Crystal & Symmetry & System & Theory & Remark & Result \\
\hline
RbZnBe$_3$F$_9$ & #188 & V$_{F}$ center, site 12l at 0.08 0.42 0.12 & DD-RSH-CAM & - & ε(0/+1) − E$_v$ 10.53 eV; E$_c$ − ε(0/+1) 3.55 eV; ε(−1/0) − E$_v$ 10.71 eV; E$_c$ − ε(−1/0) 3.37 eV \\
Ga$_2$Ge$_2$O$_7$ & #14 & (100) facet, terminated by O over Ga, from the bulk band edges & DFT-r2SCAN & - & electron affinity 5.61 eV \\
monoclinic HfO$_2$ & - & S$_{O}$-W$_{Hf}$ & DFT-HSE06 & S_O–W_Hf(+8) may not be converged; the host may rearrange around S_O–W_Hf(+8); S_O(+8) may not be converged; a level of S_O–W_Hf may be missing & pair binding energy (Fermi level at the host's own trapped hole's level, positive means attraction) -2.67 eV \\
Ca3CrN3 & Cmcm & (001) surface, ending in Ca3CrN3 over Ca3CrN3, from the bulk band edges & DFT-HSE06 & - & VBM depth below vacuum 3.93 eV \\
HoRh$_2$Si$_2$ & #139 & (001) facet, terminated by Ho over Si and, on the other side, terminated by Si over 2 Rh & DFT-r2SCAN & - & mean specific surface energy 1.71 J m⁻²; tensile surface stress averaged over both faces and all in-plane directions -0.1 N/m \\
ordered W$_{0.75}$Mo$_{0.25}$Se$_2$ & #187 & (0001) facet, terminated by Se over W, Se, Se, W, Se, Se and W, from the bulk band edges & r²SCAN+rVV10 & - & VBM depth below vacuum 5.05 eV \\
AgAuTeSe$_3$ & #11 & N$_{Se}$ center, site 2e at 0.4 0.25 0.35, in the growth that favours it most & r²SCAN+rVV10 with HSE06 band edges & - & formation energy with the Fermi level at midgap 3.44 eV \\
AgCoPO$_4$ & #2 & (011) facet, terminated by O over O and AgCoP, from the bulk band edges & r²SCAN+U & - & VBM depth below vacuum 6.01 eV \\
SrThBr$_6$ & #51 & Y$_{Th}$ center & r²SCAN+rVV10 with HSE06 band edges & further charges may be stable & number of singly occupied orbitals in the 0 charge state 1; number of singly occupied orbitals in the -1 charge state 0.00 \\
2H-MoS$_2$ & - & W$_{Mo}$-V$_{Mo}$ & DFT-r2SCAN & - & ε(−1/0) − E$_v$ 0.04 eV; ε(−2/−1) − E$_v$ 0.52 eV \\
CaMg3SiN4 & I41/a & O on N's site, site 16f at 0.09 0.42 0.18 & DFT-HSE06 & - & ε(0/+1) − E$_v$ 3.37 eV; E$_c$ − ε(0/+1) 0.33 eV; ε(−1/0) − E$_v$ 3.49 eV; E$_c$ − ε(−1/0) 0.21 eV \\
cubic Y$_2$O$_3$ & #206 & Si$_{Y}$-Zr$_{Y}$ & DFT-HSE06 & - & total magnetisation (charge state +3) 1 μB; total magnetisation (charge state +2) 0 μB; total magnetisation (charge state 0) 0 μB; total magnetisation (charge state -1) 1 μB; total magnetisation (charge state -2) 0 μB \\
ilmenite-type ZnTiO$_3$ & - & O$_{i}$ center, in the growth that favours it most & r²SCAN with HSE06 band edges & - & E$_f$(q = +2, E$_F$ = E$_{VBM}$) 1.36 eV; E$_f$(q = +1, E$_F$ = E$_{VBM}$) 1.93 eV; E$_f$(q = 0, E$_F$ = E$_{VBM}$) 3.04 eV; E$_f$(q = -1, E$_F$ = E$_{VBM}$) 6.20 eV; E$_f$(q = -2, E$_F$ = E$_{VBM}$) 8.34 eV \\
AgZn$_2$AlSe$_4$ & #121 & V$_{Se}$ center, in the growth that favours it most & r²SCAN with HSE06 band edges & - & E$_f$(q = +2, E$_F$ = E$_{VBM}$) 0.70 eV; E$_f$(q = +1, E$_F$ = E$_{VBM}$) 2.46 eV; E$_f$(q = 0, E$_F$ = E$_{VBM}$) 2.35 eV; E$_f$(q = -1, E$_F$ = E$_{VBM}$) 4.61 eV; E$_f$(q = -2, E$_F$ = E$_{VBM}$) 7.07 eV \\
BaMg$_5$Bi$_4$ & #164 & Ba$_{i}$ center & DFT-HSE06 & further charges may be stable & ε(+1/+2) − E$_v$ 0.56 eV; E$_c$ − ε(+1/+2) 0.03 eV; ε(0/+1) − E$_v$ 0.59 eV; E$_c$ − ε(0/+1) 0.00 eV \\
C10H16N2O7 & P1 & N vacancy & DFT-HSE06 & - & ε(0/+1) − E$_v$ 0.81 eV; E$_c$ − ε(0/+1) 3.33 eV; ε(−1/0) − E$_v$ 2.68 eV; E$_c$ − ε(−1/0) 1.46 eV \\